Computed values

tetragonal Be₅BaP₄ (I4̄m2, tetragonal) was studied in r²SCAN, where its E_form equals -0.58 eV atom⁻¹.

Within r²SCAN, ZnP2O6 (P21) is found to have a density ρ of 2.60 g cm⁻³, a decomposition energy ΔE_d (compound minus competing phases) of 26 meV atom⁻¹ and a cohesive energy E_c of 5.00 eV atom⁻¹. Measurements on ZnP2O6 (amorphous) find a density of 2.88 g/cm³ (melt-quenched glass).

Within HSE, hexagonal NbTaH₂Se₄ (P6̄m2, hexagonal) is found to have a calculated E_g (direct) of 2.57 eV.

Within a fit to the RPA's screening (on r2SCAN's bands), hexagonal BiCsS₂ (P6₃/mmc, hexagonal) is found to have a screening wavenumber of 1.19 Å⁻¹.

Within r²SCAN, orthorhombic ZnCu₂MgLu₂ (Cmcm, orthorhombic) is found to have an E_form of -0.18 eV atom⁻¹.

Within r2SCAN+rVV10, triclinic LaAuO₆Se (P1̄, triclinic) is found to have a magnetic moment of 0.00 Bohr magnetons per atom.

orthorhombic MnCoS₂ (Pna2₁, orthorhombic) was studied in r2SCAN+rVV10, where its magnetic moment equals 0.50 Bohr magnetons per atom.

Within HSE, Re3Te2Cl5 (I-4) is found to have a calculated E_g (direct) of 2.26 eV.

tetragonal Co₃MnN (P4/mmm, tetragonal) was studied in r²SCAN, where its density ρ equals 7.60 g cm⁻³, its cohesive energy E_c equals 4.50 eV atom⁻¹ and its DOS at E_F equals 0.66 per eV per atom.

Within r²SCAN, hexagonal IrSi₃ (P6₃mc, hexagonal) is found to have a magnetic moment of 0.00 Bohr magnetons per atom.

Within GGA-PBE, cryolite-type ScNa₃F₆ is found to have an E_form of -3.25 eV atom⁻¹.

Within r²SCAN, orthorhombic Au₄Cs (Cmcm, orthorhombic) is found to have a magnetic moment of 0.00 Bohr magnetons per atom.